Computed values

1. In2Sn5Bi2 (space group No. 12): r2SCAN+rVV10 states at the Fermi level per eV per atom of its element (In 5s) 0.12, states at the Fermi level per eV per atom of its element (In 5p) 0.23, states at the Fermi level per eV per atom of its element (Sn 5s) 0.079, states at the Fermi level per eV per atom of its element (Sn 5p) 0.37, states at the Fermi level per eV per atom of its element (Bi 6s) 0.033, states at the Fermi level per eV per atom of its element (Bi 6p) 0.46
2. Nb8Fe2PdSb4 (space group No. 121): r2SCAN resistivity times mean free path along worst axis 57.7 ×10⁻¹⁶ Ω m²
3. Cs2IrCl6 (space group No. 225): r2SCAN+rVV10 energy above hull 0.0 meV/atom, cohesive energy 3.45 eV/atom, density 4.31 g/cm³, formation energy with spin-orbit coupling -1.578 eV/atom
4. PrNdO2S (space group No. 156): r2SCAN electron density of states mass 1.0 m_e, effective density of conduction states at 300 K 2.7e+19 per cm³, distance to the next conduction band 2.05 eV, hole mass 1.3 m_e, hole density of states mass 2.8 m_e, effective density of valence states at 300 K 1.2e+20 per cm³